DFT results

DFT (r2SCAN) predicts that tetragonal lanthanum oxide bromide (P4/nmm) (remark: without LO-TO splitting) has a maximum zone-center phonon frequency (no LO-TO splitting) of 454 cm-1. r2SCAN+rVV10 predicts that trigonal Sr2CN2F2 (P-3m1) (remark: without LO-TO splitting) has a maximum zone-center phonon frequency (no LO-TO splitting) of 2120 cm-1.